DFT results

Crystal	Case	Functional	Remark	ΔE_rxn per additional molecule for a coverage change from 3.47 to 3.97 nm⁻² (exothermic if negative) [eV]	ΔE_rxn per additional molecule for a coverage change from 3.97 to 4.63 nm⁻² (exothermic if negative) [eV]
clean Ag(111) single-crystal surface	ordered monolayer of the phosphonic acid C12H27O3P (R-PO(OH)2 → RPO3H* + ½ H2, R = dodecyl)	r2SCAN+rVV10 on rev-vdW-DF2 geometries	not checked against measurements; a small difference, which magnifies errors	-2.9	-1.9